We ran r2SCAN+D3(BJ) on substitutional bismuth on the selenium site (site 7 of 7) in TaSn₃SSe₇ [Pm] (14.3% Bi) (remark: doubtful: the average over energy may be far from the value at the Fermi level itself, and can even change the other way) and found that its D(E) averaged from about 0.4 eV below to about 0.4 eV above EF is 0.223 states/eV per atom.

When the (0001) surface plane of Mn₂Ga₂Si [P3̄m1] (10.0 Å film) is calculated with rMS-RPBEl, the magnetization M is 0.93 μB/atom.

We ran r2SCAN+SOC on substitutional zirconium on the magnesium site in AlB2-type magnesium diboride [P6/mmm] (1 in 24) and found that its D(E) averaged from about 0.4 eV below to about 0.4 eV above EF is 0.202 states/eV per atom.

When Ga substituting for Sn in Ca3Pd4Sn2 [C2/m] (1 in 8) is calculated with GAM, the D(E) averaged from about 0.4 eV below to about 0.4 eV above EF is 0.499 states/eV per atom.

We ran r2SCAN-L on Zr₂InAl [P4/mmm] and found that its D(E) averaged from about 0.4 eV below to about 0.4 eV above EF is 0.636 states/eV per atom.

We ran HSE on the (001) surface of Rb2CrCl4 [I4/mmm] (7.9 Å film) (remark: doubtful) and found that its CBM depth below vacuum is 2.12 eV.

When substitutional cobalt on the nickel site (next to 3 B and 10 Ni) in trinickel boride [P1] (1 in 24) is calculated with GGA-PBEsol (remark: doubtful: the cells may differ in a second way, such as a distortion that only some of them made, so their differences needn't come from the stated change), the D(E) averaged from about 0.4 eV below to about 0.4 eV above EF is 0.862 states/eV per atom, the spin polarisation of the electronic states near the Fermi level is -3.11 %, the net spin magnetic moment per cell is 0.678 Bohr magnetons and the largest local spin magnetic moment μ_spin is 0.487 Bohr magnetons.

We ran r²SCAN on the (100) surface plane of Pd₃Ni₇ [C2/m] (6.4 Å film) and found that its D(E) averaged from about 0.2 eV below to about 0.2 eV above EF is 1.139 states/eV per atom, its spin polarisation of the electronic states near the Fermi level is -75.93 % and its largest local spin magnetic moment μ_spin is 1.061 Bohr magnetons.

We ran r2SCAN+rVV10 on r-boron nitride [R3m] and found that its unit-cell edge length a is 2.500 angstrom. Experiment gives BN (R3m) a = 2.504, c = 10 Å (r-BN, 298 K, X-ray structural analysis).

We ran SG4 on TiIrRhGa [I4̄m2] and found that its D(E) averaged from about 0.4 eV below to about 0.4 eV above EF is 0.296 states/eV per atom.

We ran GGA-PBEsol on VPd₁₁ [Cmmm] and found that its E_form is -0.14 eV/atom.

We ran LC-ωPBE on Sr₂SnS₃Se [Ama2] and found that its theoretical widest gap in the density of states around EF is 8.445 eV and its theoretical occupied-unoccupied gap is 8.445 eV.

We ran r²SCAN on Ag2SiTe3 [Cmc21] and found that its E_form is -0.10 eV/atom.

We ran GGA-PBEsol on a neutral cobalt-site vacancy in TiFeCoGa [F4̄3m] (32-atom cell) and found that its D(E) averaged from about 0.4 eV below to about 0.4 eV above EF is 0.594 states/eV per atom.

When the (100) surface plane of TiIn₂ [Cmmm] (8.5 Å film) is calculated with r²SCAN, the mean nearest-neighbour (NN) spacing is 2.936 angstrom, the slab thickness between the outermost nuclei is 7.921 angstrom and the minimum nearest-neighbour distance is 2.833 angstrom.

We ran r2SCAN+SOC on the (110) surface of BaCuMnSe3 [Cmcm] (3.8 Å film) and found that its γ_surf is 0.39 J/m².

We ran vdW-DF3-opt2 on the (101) surface plane of Ti₃Nb₂Ru₅ [P4/mmm] (12.0 Å film) and found that its D(E) averaged from about 0.2 eV below to about 0.2 eV above EF is 0.505 states/eV per atom.

We ran WC on Sc₄PdNi₂Cu [R3̄m] and found that its D(E) averaged from about 0.4 eV below to about 0.4 eV above EF is 0.723 states/eV per atom.

When the (112̄0) surface plane of copper indium disulfide [R3m] (9.7 Å film) is calculated with HSE, the CBM depth below vacuum is 4.28 eV. When CuInS2 (chalcopyrite, I-42d) is measured, the electron affinity is 4.04 eV.

We ran MGGAC on the (100) surface of Au5Ag2Al [Pbam] (14.0 Å film) and found that its work function Φ is 4.53 eV.

We ran GGA-PBEsol on the (10-10) surface of HfMn2 [P63/mmc] (12.6 Å film) and found that its mean nearest-neighbour (NN) spacing is 2.506 angstrom, its slab thickness between the outermost nuclei is 11.34 angstrom and its minimum nearest-neighbour distance is 2.296 angstrom.

When the (101̄0) surface plane of YScPt [P6̄2m] (12.2 Å film) is calculated with HSE, the D(E) averaged from about 0.2 eV below to about 0.2 eV above EF is 0.864 states/eV per atom.

When CdZn₇S₆Te₂ [Cm] is calculated with EV93, the theoretical widest gap in the density of states around EF is 1.376 eV and the theoretical occupied-unoccupied gap is 1.376 eV.

When the (100) surface of Zr4ZnIn [C2/m] (14.6 Å film) is calculated with HSE, the theoretical electronic band gap is 0.00 eV.

When substitutional manganese on the silicon site in epsilon-cobalt monosilicide (1 in 16) is calculated with vdW-DF-cx (remark: doubtful: it includes the strain energy of another functional's geometry), the substitution energy is 1.87 eV.

We ran HISS on Tm₂Ni₂Al [Immm] and found that its theoretical electronic band gap is 0.00 eV.

We ran PET-OMat-S (machine-learned potential) on K substituting for Ba (site 2 of 2) in BaSb [P-62m] (1 in 18) and found that its substitution energy is 1.37 eV.

When Li₆FeCl₈ [Fm3̄m] is calculated with AM05 (remark: doubtful: the average over energy may be far from the value at the Fermi level itself, and can even change the other way), the D(E) averaged from about 0.4 eV below to about 0.4 eV above EF is 0.279 states/eV per atom.

We ran GGA-PBEsol on a neutral Pd vacancy in NpPd3 [Pm-3m] (32-atom cell) and found that its average outward movement of the atoms coordinating the defect site is -0.031 angstrom and its maximum host-atom displacement Δr_max is 0.070 angstrom.

When the (110) surface plane of Ba₂MgBi₂ [Cmc2₁] (4.8 Å film) is calculated with r²SCAN, the ionization potential is 3.25 eV.

When Mn₂Co₃Si [Cmmm] is calculated with PBEsol+DMFT, the largest local d moment surviving at long times in the paramagnet is 3.497 Bohr magnetons and the largest equal-time local magnetic moment of any d shell is 3.667 Bohr magnetons.

We ran PET-OMat-S (machine-learned potential) on Rh₅Al [Cmmm] and found that its E_form is -0.32 eV/atom.